Simulation summary

Task: estimate the rev-vdW-DF2//r2SCAN+rVV10 result for the reaction O-[C4H12NSi]* + HfCl4 → O-HfCl3* + [C4H12NSi]Cl at a full inhibitor layer of bis(dimethylamino)dimethylsilane (bound by SiMe2(NMe2)2 + H* → SiC4H12N* + C2H7N; 1.7 per nm²), less one molecule per cell, on amorphous HfO2 with 6.7 OH per nm² (1.19 nm² cell) (remark: not checked against measurements; one patch of a glass that a learned potential made; other bonds change too).
Answer: energy change of reaction from isolated reactants to adsorbed products -0.52 eV and reaction energy including product desorption, relative to the separated reactants -0.01 eV

Task: estimate the transition-state theory on rev-vdW-DF2//r2SCAN+rVV10 result for the reaction Hf(MeCp)2Me(OMe) → C14H19HfO* + H* (by C-H scission; Hf(MeCp)2Me(OMe) = methoxo(methyl)bis(methylcyclopentadienyl)hafnium) at a full inhibitor layer of pyridine (bound by pyridine → C5H4N* + ½ H2; 4.7 per nm²) on clean (110) facet of W (1.48 nm² periodic slab, gas held at 10 Pa) (remark: not checked against measurements; a product has no bond to the surface, and might desorb; the inhibitors move aside, over an unknown barrier; with estimated vibrations).
Answer: log10 of the reverse rate constant in s⁻¹ at 250 °C -2.7